When a Br dopant on a Te site (Br_Te) (3-fold site) in Sb4Te3 in R-3m, no. 166 (substituted fraction x = 1/12) is calculated with rSCAN (remark: doubtful: it includes the strain energy of another functional's geometry), the substitution energy is 0.0 eV.
When a sheet of PtV2Te6 in C2/m (1 layer) is calculated with rVV10, the density of states within about 0.2 eV of the Fermi level is 0.592 states/eV per atom, the spin polarisation near the Fermi level is 51.80 % and the largest spin moment on one atom is 1.401 μB.
When a freestanding sheet of Cl2NbSe2 in P-1, no. 2 (2 layers thick) is calculated with rev-vdW-DF2, the ionization potential is 5.4 eV.
When a P dopant on a S site (P_S) in MoNbSSe3 in Pmm2, no. 25 (substituted fraction x = 1/4) is calculated with rVV10, the density of states within about 0.4 eV of the Fermi level is 0.575 states/eV per atom.
We ran HSE12 on Fe substituting for Mo (site 3 of 3) in WMo3Se4Te4 in Pmm2 (1 in 6) and found that its calculated widest gap near the Fermi level is 0.859 eV and its calculated gap between filled and empty levels is 0.859 eV.
When C6Co2NP5Sr6 in Pm, no. 6 is calculated with DFT-r2SCAN, the mean electron mass is 1.09 electron masses.
We ran DFT-HSE06 on a neutral vacant Sb site (Va_Sb) (site 4 of 5) in In7P2Sb5 in P1, no. 1 (periodic cell with 28 atoms) and found that its calculated widest gap near the Fermi level is 0.282 eV and its calculated gap between filled and empty levels is 0.000 eV.
When a (010) slab of gadolinium tantalate in P2/c, no. 13 (slab thickness = 10.9 Å) is calculated with DFT-r2SCAN, the largest spin moment on one atom is 6.751 μB.